Computed values

DD-r²SCANH with spin-orbit coupling run on MgO8Sb2Ti (Cmmm) finished: calculated E_g = 4.43 eV
r²SCAN+rVV10 run on Ba2Bi2Zn (Ibam) (remark: without spin-orbit coupling) finished: calculated E_g = 0.36 eV